Calculated properties

According to DD-RSH-CAM, interstitial O in Bi3SbTe6 (R-3m) (an ordered alloy) has a distance from the O atom to its nearest neighbour, Sb (charge 0) of 1.96 Å and a distance from the O atom to its nearest neighbour, Sb (charge -2) of 2.04 Å.